First-principles data

PBE predicts that a (110)-oriented orthorhombic ZrTiSi4 surface (No. 22) (6.4 Å thin film) has a density of states within about 0.2 eV of the Fermi energy of 0.534 states/eV per atom.